First-principles data

cubic Ni₃Si (#221), V_Si–Br complex
functional: r2SCAN
remark: not checked against measurements; the small cell strains the interstitial, raising its energy
log₁₀ c_v for 50% Br trapping at 100 °C (c_v in vacancies per host atom): -88.9
log₁₀ c_v for 50% Br trapping at 400 °C (c_v in vacancies per host atom): -49.0
log₁₀ c_v for 50% Br trapping at 800 °C (c_v in vacancies per host atom): -30.5

gaseous WI, name: tungsten monoiodide
functional: binary-encounter-Bethe (BEB) theory on G0W0 levels//ωB97X-D3(BJ)
remark: not checked against measurements
k_ion (Maxwellian electrons, k_BT = 2 eV): 1.3e-15 m³/s
k_ion (Maxwellian electrons, k_BT = 3 eV): 7.7e-15 m³/s
k_ion (Maxwellian electrons, k_BT = 5 eV): 3.6e-14 m³/s
k_ion (Maxwellian electrons, k_BT = 10 eV): 1.3e-13 m³/s

non-crystalline Al₂O₃ layer over a non-crystalline InGaZn₄O₇ underlayer, O atom (bonded to 1 H at 0.96 Å, 1 Zn at 1.92 Å and 1 In at 2.19 Å; bonded to the added H; 5.9 Å into the amorphous InGaZn4O7 from the interface) at Sn on Zn's site with added H (charge +1; 6.2 Å into the amorphous InGaZn4O7 from the interface) in a stack
functional: HSE06 ΔSCF
remark: atoms' shifts narrowly missed their lab check; one small model of the interface; includes a wider rearrangement of the stack
O 1s core-level shift relative to the same atom in the defect-free structure: 2.16 eV

aqueous F⁻ attack on cluster-modeled low-k organosilicate (Si(CH₃)F₂-OSiH₃) with Si-O bond rupture, 1 M etchant, 3 more waters treated explicitly, associative channel
functional: PBE0-D3(BJ)/SMD//B3LYP-D4
remark: this method missed its lab check; rough, as its top isn't a saddle
Gibbs free energy barrier at 25 °C (largest rise from the reactants or any preceding minimum): 75.5 kJ mol⁻¹
log₁₀(k_TST/s⁻¹) per bond (25 °C, [etchant] = 1 M): -0.4

layered hexagonal (held flat) AlN with Sb on 8.33% of the cation sites, stress-free, one quasi-random Al44Sb4N48 cell
functional: LDA
remark: not checked against measurements
a-axis lattice constant: 3.344 Å
unit-cell dimension along the c axis: 4.183 Å

the reaction AlCl3* → AlCl2* + Cl* on Al/Ru-terminated RuAl(110)
functional: harmonic transition-state theory on RPBE//rev-vdW-DF2
remark: it probably has a faster way to split
log10 of the forward rate constant in s⁻¹ at 200 °C: 10.9
log10 of the forward rate constant in s⁻¹ at 300 °C: 11.2
log10 of the forward rate constant in s⁻¹ at 400 °C: 11.5
log10 k_b (s⁻¹ per site, unit coverages) at 300 °C: 11.2
log10 of the reactive sticking coefficient at 300 °C: 0.0

Pd(111) (clean surface), Si atom (in SiH; bonded to H, and to 3 Pd of the surface) of the adsorbed product of the step SiH4 → SiH3* + H*, adsorbed at an areal density of 0.95/nm²
functional: PBEsol ΔSCF on r2SCAN+rVV10 geometries
remark: its lab check passed, but had no case like this; the product may have lower forms
Si 2p3/2 binding energy (referenced to the Fermi level, calibrated to one measured line): 99.92 eV

amorphous InGaZnO₄ capped with amorphous SiO₂ (model no. 2), Si atom (bonded to 1 F at 1.57 Å and 3 O at 1.61 to 1.64 Å; bonded to the added F; 5.8 Å into the amorphous SiO2 from the other interface) at an O vacancy with added 2 F (charge 0; 5.3 Å into the amorphous SiO2 from the interface) in a stack
functional: HSE06
remark: one small model of the interface
IAO partial charge on Si in the ground state: 1.90 e

GeO₂ in non-crystalline form, one He atom, at one cell's bottleneck, in a ring of 8 Ge and 8 O atoms, centred 1.98 Å from the nearest atom of the undisturbed glass, closest contact He to O 2.28 Å
functional: r2SCAN+rVV10
remark: a learned potential made the glass
length of the diffusive jump over the energy barrier: 5.1 Å
max. net displacement of a matrix atom in the diffusion jump: 0.1 Å
E_TS − E(shallower site) for that single hop at coarser settings: 0.31 eV
activation energy for that single hop out of the deeper well (coarser computational settings): 0.46 eV

amorphous phase of In-Ga-Zn-O with 3:1:1 cation stoichiometry, In atom (bonded to 5 O at 2.05 to 2.41 Å), defect-free, melt-quenched sample 8
functional: HSE06 on r2SCAN geometries
remark: such values missed their lab check, which had only other elements; a learned potential made the glass
¹¹⁵In NMR quadrupolar coupling parameter C_Q: 133 MHz

ZrCl₄ on alpha-cristobalite SiO₂(101) bearing 4.9 surface Cl per nm², 0.61 intact molecules per nm²
functional: HSE06-D3//r2SCAN+rVV10
remark: not checked against measurements
adsorption energy, negative when adsorption is favourable: -0.52 eV

(CH₃)₂NNH₂ on PF₃/Mo(110) at a precoverage of 3.6 PF₃/nm², slab area 1.12 × 10⁻¹⁴ cm² per cell
functional: optB88-vdW//rev-vdW-DF2
remark: the same calculation in rev-vdW-DF2 missed its lab check on clean surfaces
surface binding energy of the adsorbate, E_b (negative if bound): -2.32 eV
change in E_ads with respect to the pristine surface (positive = less strongly bound): -0.52 eV

a-SiO₂ with OH:Si = 1:6 (Si₃₆O₇₅H₆ cell), reaction Si-OH + HBr → Si-Br + H2O of one molecule with one Si-OH bond, at a representative 1.61 Å Si–O bond, with the attacked Si coordinated by 4 O, and the leaving O by 1 H and 1 Si at 121° to that bond
functional: transition-state theory on r2SCAN+rVV10
remark: not checked against measurements; the glass is a bond-switching model; may be several orders of magnitude too high; the highest of 2 saddles; a higher saddle may lie on the way; no tunnelling or back reaction
decadic logarithm of the rate coefficient in s⁻¹ for a molecule in the site neighbouring the bond at 25 °C: -13.5

4H-SiC, pair made of a vanadium atom occupying a Si lattice site and a Ga atom occupying a Si lattice site, first defect on the hexagonal (h) and second on the cubic (k) Si site, net magnetic moment 1 μB when the charge is -1 and 2 μB when it is -2
functional: HISS
remark: the pair isn't bound at some charges; such barriers missed their lab check, and real ones can be far lower
classical thermal barrier for electron capture from the 1D configuration-coordinate model, starting charge state -1: 0.23 eV
Marcus barrier height for electron trapping at the defect with charge -1: 0.22 eV

H₂ on Si-terminated C54 TiSi₂(111) with a preadsorbed hydrogen density of 17.6 × 10¹⁴ atoms/cm², slab area 1.36 × 10⁻¹⁴ cm² per cell
functional: rev-vdW-DF2
remark: the surface itself rearranges; the layer has a lower arrangement that the search missed; the search may have missed a lower arrangement of the layer; may include a further rebuilding of the surface
internal H-H bond length of the adsorbate: 0.75 Å

Rh(100) + 20.9 Cl/nm² (adsorbed on the bare surface), periodic surface cell, 1.15 nm² in area
functional: RPBE//r2SCAN+rVV10
remark: a rebuilt layer, which a real surface needn't reach; r2SCAN+rVV10 missed its lab check on level shifts; r2SCAN+rVV10's magnetism here may be an artefact
Φ: 6.79 eV
work function change relative to the unmodified surface: 1.87 eV

non-crystalline In-Ga oxide of metal composition In:Ga = 1:5, O atom (neighbours Ga at 1.84 Å (which has 4 O), Ga at 1.89 Å (4 O), Ga at 1.95 Å (5 O); 2.39 Å from the defect) at an O vacancy holding one H (charge +1; as H on metal; the missing O was bonded to 4 Ga; nearest metals Ga at 1.9 Å, Ga at 2.2 Å, Ga at 2.3 Å, Ga at 2.5 Å and Ga at 3.3 Å)
functional: r2SCAN
remark: such values missed their lab check; a learned potential made the glass
oxygen-17 quadrupolar coupling C_Q: 6.53 MHz
electric field gradient asymmetry parameter: 0.43

non-crystalline Ga-Zn oxide of metal composition Ga:Zn = 1:1, O atom (bonded to 2 Ga and 2 Zn; 2.88 Å from the defect) at interstitial H (charge -1; as a hydroxyl; nearest metals Zn at 2.5 Å, Zn at 2.6 Å, Zn at 3.0 Å, Ga at 3.0 Å and Zn at 3.2 Å)
functional: r2SCAN
remark: not checked against measurements; a learned potential made the glass; metals trap two of the electrons; without the cell's charged background, about 0.2 eV higher per unit of positive charge; with the core hole its sign may differ
O 1s binding energy shift without final-state effects, relative to the O average in the defect-free film: 0.42 eV
initial-state oxygen 1s core-electron binding energy minus that of the same atom without the defect: -0.13 eV

AlSb (F-43m) with Te replacing 3.12% of the Sb atoms (5.4×10²⁰ cm⁻³), periodic doping, neutral charge state, lattice vectors held at pristine r2SCAN+rVV10 values, SOC off
functional: HSE06 on r2SCAN geometries
remark: this method missed its lab check; the sampled k-points may miss some valleys
optical mass m_opt with the donors replaced by host atoms and jellium at the same free-electron count: 0.402 m₀
Drude plasma frequency of the pristine host with the same electron concentration and a uniform compensating background: 1.35 eV

Al₂O₃ on InP(001) with In termination, added P atom (bonded to 2 O at 1.54 to 1.70 Å and 1 P at 2.36 Å; 0.4 Å into the InP from the interface) at P on In's site (charge 0; 0.4 Å into the InP from the interface) in a stack
functional: PBEsol ΔSCF on HSE06 geometries
remark: atoms' shifts narrowly missed their lab check; one small model of the interface; this charge may be bound only by the small cell
P 2p CLS vs. the mean BE in the defect-free InP interior: 2.32 eV
phosphorus 2p chemical shift excluding final-state screening, referred to the average photoemission line inside the InP without the defect: 1.39 eV
P 2p CLS, final-state term (zero at the mean line inside defect-free InP): 0.93 eV

non-crystalline In-Zn oxide of metal composition In:Zn = 1:2, Zn atom (bonded to 4 O; 3.07 Å from the defect) at interstitial H (charge +1; as a hydroxyl; nearest metals Zn at 2.5 Å, Zn at 2.6 Å, Zn at 2.6 Å, Zn at 2.7 Å and Zn at 2.9 Å)
functional: LAK on r2SCAN geometries
remark: such values missed their lab check; a learned potential made the glass
C_Q(⁶⁷Zn): 14.0 MHz

HF-mediated Si–O bond scission in aqueous SiF₃-OAl(OH)₂(H₂O) (a molecular model of aluminum silicate), 1 M etchant, 3 more waters treated explicitly, associative channel
functional: ωB97M-V/SMD//B3LYP-D4
remark: this method missed its lab check; includes the metal's uptake of water; the metal may hold too few waters; forms with a further bridge, which can be much lower, were left out
electronic energy of INT3 (adduct) relative to the separated reactants: -111.3 kJ mol⁻¹
ΔE_elec of hydrogen-transfer TS4 relative to infinitely separated reactants: -106.3 kJ mol⁻¹
ΔE_el for separated reactants → Int4 (adduct): -119.7 kJ mol⁻¹
electronic energy ΔE of transition state 5 (Si–O scission) with respect to the free reactants: -77.7 kJ mol⁻¹
relative electronic energy of the product complex (separated reactants set to zero): -92.4 kJ mol⁻¹

gaseous CoCp(CO)(SMe2), name: carbonyl(cyclopentadienyl)(dimethyl sulfide)cobalt
functional: PBE0-D3(BJ)//ωB97X-D3(BJ)
remark: a ground state's spin is unsure
S–T gap E_triplet − E_singlet (without ZPVE): 0.15 eV

hexagonal HfB₂ (#191), Zn atom occupying a Hf lattice site
functional: optB86b-vdW on r2SCAN geometries
remark: not checked against measurements; may not be converged with the cell's size
solution energy of Zn relative to bulk Zn and bulk Hf: 4.59 eV

Ni (Fm-3m), free-standing 0.52 nm thick (100) film, 3 atomic layers, 300 K, current along [011]
functional: RPBE on rescaled PBEsol geometries
remark: not checked against measurements
ballistic conductance per unit width: 11.5 G₀/nm
specific ballistic conductance G_b/A: 1.67 ×10¹⁵ S/m²
per-area ballistic conductance ratio (G/A)/(G/A)_bulk: 0.955
σ/σ_bulk (same constant τ): 0.963
percentage of ballistic conductance carried by majority-spin electrons: 33 %

Au_1 on Cu(110)
functional: transition-state theory on r2SCAN+rVV10
remark: this method missed its lab check on barriers
adatom hop rate per path along the easy diffusion direction at 25 °C: 180000 s⁻¹
adatom hop rate per path along the easy diffusion direction at 100 °C: 4.3e+06 s⁻¹
adatom hop rate per path along the easy diffusion direction at 250 °C: 1.7e+08 s⁻¹
adatom hop rate per path along the easy diffusion direction at 400 °C: 1.3e+09 s⁻¹

cubic Ir (#225), free-standing (111) slab, 5.12 nm thick,, number of atomic layers N = 23
functional: r2SCAN
remark: not checked against measurements
per-atom excess energy E_exc vs. bulk (0 K): 0.088 eV/atom
excess energy per unit nominal surface area at 0 K: 2.51 J/m2

amorphous In-Ga-Zn oxide (In:Ga:Zn = 1:4:1), Ga atom (bonded to 4 O; 3.12 Å from the defect) at an O vacancy holding one H (charge -1; as H on metal; the missing O was bonded to 1 In and 3 Ga; nearest metals Ga at 1.8 Å, Ga at 2.0 Å, In at 2.5 Å, Ga at 2.5 Å and Ga at 3.1 Å)
functional: LAK on r2SCAN geometries
remark: such values missed their lab check; a learned potential made the glass; metals trap two of the electrons, and in HSE06 such forms are almost never as stable as charge +1
⁷¹Ga quadrupolar coupling constant C_Q: 15.9 MHz

the reaction cyclo[C(CH3)(SiI2)CHCHCHCH]* → cyclo[C(CH3)(SiI)CHCHCHCH]* + I* on Sc/Si-terminated ScSi(010) (axes c < a < b)
functional: rev-vdW-DF2
remark: this method missed its lab check; a pose with a barely broken bond is lower; further bonds break past the saddle
energy barrier for the surface reaction from the adsorbed initial state: 0.16 eV

Co(acac)3 adsorbed on Co/Si-terminated CoSi(100) precovered with 20.5 Co per nm², 1.56 nm² cell, acac: acetylacetonate
functional: rev-vdW-DF2
C–H bond distance in the adsorbate: 1.19 Å

wurtzite GaN (P63mc), Ca on Ga's site next to Mn on Ga's site, charge 0, spin 3/2, about Cs symmetry, nucleus: Ga with 4 N at 1.93 to 1.95 Å, 3.23 Å from the atom with the most spin, mean of 2 alike
functional: PBEsol on HSE06 geometries
remark: the sign means little, as η is near 1
e²qQ/h for ⁶⁹Ga: 4.34 MHz

hydroxylated anatase TiO₂(001) at a terminal OH coverage of 4.7 nm⁻², I atom (in HI2OTi; bonded to Ti; accepting an H bond from O; one of 2 alike) of the adsorbed product of the step O-TiI3* + H2O → O-TiI2(OH)* + HI (earlier: TiI4 binds at O-H and loses I as HI), adsorbed at an areal density of 0.78/nm²
functional: PBEsol ΔSCF on r2SCAN+rVV10 geometries
remark: not checked against measurements; the real surface's full reconstruction is left out; the product may have lower forms
core-level I 3d5/2 binding-energy shift (relative to I bonded to Ti in gaseous titanium tetraiodide): -1.58 eV